First-principles data

compound, space group, case, theory, calculated minimum direct band gap [eV], expt.
ordered Ge0.5Si0.5O2, P-42_1m, -, DFT-PBEsol, 2.982, -
Bi3SbSe6, P2_1/m, "(010) surface plane, 8.2 Å film", HSE12s, 1.917, -
CdBr2, P63mc, "sheet, 4 layers", vdW-DF-cx, 2.916, bulk CdBr2 (R-3m): band gap = 4.5 eV
CsIrS2, P63/mmc, "(11-20) surface, 7.5 Å film", hybrid DFT (HSE06), 1.514, -